| Compound | Space group | System | Functional | Remark | Result |
|---|---|---|---|---|---|
| Nb | Im-3m | free-standing 2.99 nm thick (100) film, 18 atomic layers, 300 K, current along [011] | PBEsol + non-self-consistent spin-orbit coupling on rescaled r²SCAN geometries | not checked against measurements | width-normalized ballistic conductance 51.2 G₀/nm; conductance per unit cross-section in the ballistic limit 1.34 ×10¹⁵ S/m²; ballistic G/A as a fraction of the bulk value 0.701; ratio of electrical conductivity to that of the bulk for a common constant relaxation time 0.588 |
| KHg | P-1, #2 | r2SCAN-relaxed structure, a < b < c | LAK | - | ρλ (constant λ, from direction-averaged σ) 39.6 ×10⁻¹⁶ Ω m² |
| low-density non-crystalline InGaZnO4 (mass density 4.75 g/cm³) | - | O atom (bonded to 3 In and 1 Zn; 3.02 Å from the defect) at an O vacancy holding one H (charge +1; as H on metal; the missing O was bonded to 1 In, 1 Ga and 1 Zn; nearest metals In at 2.0 Å, Zn at 2.0 Å, Ga at 3.4 Å, In at 3.6 Å and Zn at 4.1 Å) | HSE06 on r²SCAN geometries | such values missed their lab check; a learned potential made the glass | C_Q(¹⁷O) 2.61 MHz |
| pair of neutral Ti and Lu atoms in vacuum | - | lowest electronic state found, unrestricted calculation | scalar-relativistic r²SCAN | - | net unpaired electron count at an internuclear distance of 1.3 Å 3; net unpaired electron count at an internuclear distance of 1.4 Å 3; net unpaired electron count at an internuclear distance of 1.5 Å 1; net unpaired electron count at an internuclear distance of 1.6 Å 1; net unpaired electron count at an internuclear distance of 1.8 Å 5; net unpaired electron count at an internuclear distance of 2 Å 5 |
| TiN(001)/a-HfO2/TiN(001) stack with 5.2 extra O atoms per nm² | - | O atom (bonded to 5 Ti at 2.05 to 2.23 Å; 0.1 Å from the defect's centre; in the electrode's outer plane) at an N vacancy (in the electrode's outer plane) in a stack | r²SCAN ΔSCF | atoms' shifts narrowly missed their lab check; one small model of the interface; the stack has a lower, rebuilt form; atoms move off their sites; the shift's zero is unsure by a few tenths of an eV | O 1s core-level shift (CLS) referenced to the average binding energy 3 to 5.5 Å from the metal in amorphous HfO2 with the defect absent 0.77 eV |
| am-HfO2 with a surface OH concentration of 6.7 per nm² | - | N atom (bonded to 2 C and Zr, and to Hf of the surface) of intact adsorbed ZrCp(NMe2)3, surface coverage 0.84 nm⁻² | PBEsol ΔSCF on r²SCAN+rVV10 geometries | not checked against measurements; one small patch, and a learned potential made the glass; a bond of the surface opens | ΔBE(N 1s) relative to N bound to 2 C and Zr in CpZr(NMe2)3 vapor -0.43 eV |
| gaseous RuCl(NH2) | - | name: amidochlororuthenium | B2GP-PLYP-D3(BJ)//ωB97X-D3(BJ) | - | ΔE_elec(triplet − quintet) 0.42 eV |
| one additional C atom incorporated in an amorphous Ta36Si14N50 matrix | - | in one cell, at the most stable site, with nearby atoms Si 1.91, Ta 2.09, Ta 2.25, Ta 2.29, Ta 2.30 Å away, without zero-point energy | RPBE on rescaled r²SCAN geometries | not checked against measurements; the glass itself settled at a site, which makes this unsure; a learned potential made the glass | solution energy at the most stable site (per atom, from diamond) 0.12 eV |
| clean RuAl(110) surface | - | surface Ru atom (bonded to 6 Al and 4 Ru, and to 2 C of the adsorbate; 0.2 Å above the adsorbate-free surface's top heavy atom; one of 2 alike) beside intact adsorbed hexafluorobutadiene, surface coverage 1.00 nm⁻² | PBEsol ΔSCF on r²SCAN+rVV10 geometries | its lab check passed, but had no case like this; at best metastable, as a reacted form is lower | Ru 3d5/2 BE shift from the substrate signal 0.40 eV |
| gas-phase dissociative ionization e⁻ + TiCl3(StBu) → TiCl2(StBu) + Cl⁺ + 2 e⁻ | - | - | PBE0-D3(BJ)//ωB97X-D3(BJ) | not checked against measurements | E_th (thermochemical, 0 K) 16.86 eV |
| amorphous In-Ga-Zn-O (In:Ga:Zn = 3:1:2) | - | O atom (neighbours Ga at 1.84 Å (which has 4 O), Ga at 1.87 Å (4 O), Ga at 2.04 Å (5 O); H at 2.11 Å; 2.11 Å from the defect) at interstitial H (charge -1; as H on metal; nearest metals In at 1.7 Å, Ga at 1.9 Å, Zn at 2.9 Å, Ga at 3.0 Å and Ga at 3.2 Å) | r²SCAN ΔSCF | not checked against measurements; a learned potential made the glass; usually not the lowest form at this charge; without the cell's charged background, about 0.2 eV higher per unit of positive charge | ΔBE(O 1s) relative to the O mean in the defect-free film -0.06 eV |
| the gas-phase reaction Mo(NMe2)6 + NH3 → Mo(NH2)(NMe2)5 + HNMe2 | - | - | ωB97M(2)//PBE0-D3(BJ) | not checked against measurements | heat of reaction at 298 K (ΔH, negative if exothermic) 27.4 kJ/mol |
| non-crystalline In-Zn oxide of metal composition In:Zn = 1:1 | - | O atom (bonded to 3 In and 1 Zn; 1.57 Å from the defect) at interstitial H (charge +1; as a hydroxyl; nearest metals Zn at 2.4 Å, Zn at 2.6 Å, In at 2.6 Å, In at 2.8 Å and In at 3.0 Å) | HSE06 on r²SCAN geometries | such values missed their lab check; a learned potential made the glass | C_Q(¹⁷O) 2.53 MHz |
| Fe atom at an interstitial site inside a suspended 2H-MoS2 monolayer | - | - | rev-vdW-DF2 | the same atoms are lower as another defect; its spin or shape changed in this method; not checked against measurements | formation energy for charge state q = 0, with μ_Fe from body-centered cubic Fe 4.56 eV |
| surface reaction CH3C_ads → CH3_ads + C_ads over Mo(321) | - | - | rev-vdW-DF2 | - | transition-state C–C bond length for the bond being broken 2.12 angstrom; TS imaginary mode frequency with a frozen slab (absolute value) 437 cm^-1; q_Bader(ads) at the TS -1.21 e; ZPE correction to the forward barrier -0.08 eV |
| Rh(CO)⁻ + C2H4⁺ ion-pair channel of gas-phase Rh(C2H4)(CO) under electron impact | - | - | B2GP-PLYP-D3(BJ)//ωB97X-D3(BJ) | not checked against measurements | E_th (thermochemical, 0 K) 10.08 eV |
| cyclo[C(CH3)(SiH2)CHCHCHCH] adsorbed on Si-terminated PtSi(011) (axes b < a < c) | - | - | rev-vdW-DF2 | this method missed its lab check | reaction energy to form it from the gases CH4, SiH4 and H2 4.23 eV |
| gaseous W(NtBu)⁻ | - | quartet, anion of: (tert-butylimido)tungsten | PBE0-D3(BJ)//ωB97X-D3(BJ) | the doublet is spin-contaminated, so the true gap may differ much | electronic energy difference E(doublet) − E(quartet) 0.30 eV |
| pre-reaction complex of the gas-phase protolysis TaF5 + (CH3)2NNH2 → Ta(CH3N(CH3)NH)F4 + HF | - | multiplicity = 1 | ωB97X-D3(BJ) | - | ΔS(298 K, 1 bar) relative to separated reactants -184.3 J/(mol K); Hirshfeld group charge Q of the atoms originating from the first reactant -0.28 e |
| alpha-tellurium dioxide | P41212, #92 | antimony replacing tellurium | DD-RSH-CAM | this method missed its lab check | maximum stable charge state 1 e; minimum stable charge state -1 e |
| bixbyite indium(III) oxide | Ia-3, #206 | zinc replacing indium, 1 × 10²⁰ cm⁻³ defects in the -1 charge state on C2 indium sites, relaxation time approximation at 300 K, excluding phonon scattering by free carriers | r²SCAN + T-matrix and Boltzmann transport | this method missed its lab check on dopants that give free carriers; the defect's scattering is probably a little low | frequency below which phonons contribute 50% of κ_L 1.5 THz; phonon mean-free-path threshold below which 50% of heat conduction occurs 120 nm |
| TlMo6S8 | R-3 | r2SCAN structure | r²SCAN + SOC | - | ⟨v_F⟩ 1.50 ×10⁵ m/s |
| gas-phase ion-pair dissociation e⁻ + Ti(SiH3)Cl3 → Ti(SiH3)Cl2⁺ (rearranged) + Cl⁻ + e⁻ | - | - | r²SCAN-D4//ωB97X-D3(BJ) | not checked against measurements | E_th (thermochemical, 0 K) 8.85 eV |
| HfSiO4 | I41/amd | Sn on Hf's site, charge -2 | DFT-r2SCAN | such values missed their lab check, which had only other elements | initial-state contribution to the Hf 4f XPS binding-energy shift from the pristine crystal, averaged over 4 atoms 3.6 Å from the defect centre -0.71 eV |
| e + SnCl4(pyridine) → SnCl4⁻ + pyridine (dissociative attachment, gas phase) | - | py: pyridine | ωB97M-V//ωB97X-D3(BJ) | not checked against measurements | E_th (thermochemical, 0 K) -1.77 eV |
| aqueous [PtCl(OH)(H2O)2] | - | square planar, singlet | B3LYP-D4/C-PCM with no outer waters | - | bond length r(O-H) at the H bearing the most positive charge 0.974 angstrom; zero-point energy correction 170.8 kJ/mol; coordination number of Pt 4 |
| cleavage of the Ge–Si bond by aqueous OH⁻ in the Ge(GeH3)2(OH)-SiH3 cluster model of SiGe | - | 3 added explicit waters, c(etchant) = 1 mol/L, along the associative path | PBE0-D3(BJ)/SMD//B3LYP-D4 | this method missed its lab check | Gibbs free energy of the reactant complex relative to the separated reactants at 25 °C 8.5 kJ/mol; Gibbs free energy of the first transition state (Ge-O bond formation and H transfer) relative to the separated reactants at 25 °C 35.6 kJ/mol; ΔG for forming the first intermediate, an adduct, from the separate reactants at 25 °C 38.0 kJ/mol; free energy of the second transition state (Ge–Si bond breaking) relative to the isolated reactants at 25 °C 86.6 kJ/mol; free energy of intermediate 2, with the bond cleaved and a new group on the centre, relative to the isolated reactants at 25 °C 80.1 kJ/mol; free energy of the H-transfer transition state TS3 relative to the isolated reactants at 25 °C 86.8 kJ/mol |
| Sr3Ti2O7 in the Ruddlesden-Popper structure | - | (001) film at +2% biaxial strain, space group Fmm2, the ideal Ruddlesden-Popper cell's axes a ≤ b, single domain at 0 K and fixed strain | r²SCAN+rVV10 with PBEsol's Born charges and ε∞ | this method missed its lab check; functionals give different space groups; the cell is polar, so this may be a frozen ferroelectric's response | average static dielectric constant 97.8; through-thickness static relative permittivity 23.6; static k-value in the a direction 135; static relative permittivity along the b axis 135; static permittivity ε_c 23.6 |
| (111) SrTiO3/CaZrO3 perovskite SL | - | 2 and 2 cation planes in turn, stress-free, space group R3, pseudocubic axes a ≤ b ≤ c, single domain at 0 K and fixed strain | r²SCAN+rVV10 with PBEsol's Born charges and ε∞ | this method missed its lab check; the cell is polar, so this may be a frozen ferroelectric's response; omits the quantum motion that keeps real SrTiO3 non-polar | relative permittivity perpendicular to the layers, evaluated between ±1 MV/cm 37.4; polarization induced by 1 MV/cm (normal to the layers, in the stiffer sense) 3.08 μC/cm²; energy density stored at 1 MV/cm (normal to the layers, in the stiffer sense) 1.51 J/cm³; polarization induced by 1 MV/cm (normal to the layers, in the softer sense) 3.36 μC/cm²; energy density stored at 1 MV/cm (normal to the layers, in the softer sense) 1.70 J/cm³ |
| P21/c monoclinic phase of HfO2 with Sn dopants occupying 6.25% of cation sites | - | in-plane lattice fixed to the polar phase's (001) plane at +2% biaxial strain, most stable orientation of this phase, one Hf30Sn2O64 special quasirandom structure | DFT (LDA) | not checked against measurements | shortest pseudocubic lattice parameter 5.071 angstrom; intermediate axis length of the pseudocubic unit cell 5.077 angstrom; largest pseudocubic lattice parameter 5.290 angstrom |
| Ru(0001), with a quarter layer of O in hcp hollows (2×2) versus amorphous SiO2 with 4.1 OH per nm² | - | initial uptake of tricarbonyl(trimethylenemethane)ruthenium with no inhibitor, precursor at 10 Pa | transition-state theory on r²SCAN+rVV10 (no better than guessing on published processes) | this method missed its lab check on sticking probabilities; first steps on ideal surfaces, not a film's selectivity; one patch of a glass that a learned potential made; the reference surface relaxed to a lower form; the slab has a lower form; this approach missed its lab check on selectivity; uptake on O-covered Ru may be too high | log10 of the uptake rate on O-covered Ru over that on SiO2 (150 °C) 7.6 |
| the reaction Mo(NH3)I* → Mo(NH2)I* + H* on Mo/N-terminated β-Mo2N(001) | - | - | harmonic transition-state theory on rev-vdW-DF2 | this method missed its lab check on barriers; the program warned about an electronic state | log10 of the reverse rate constant in s⁻¹ at 300 °C, per site at unit coverages -1.9 |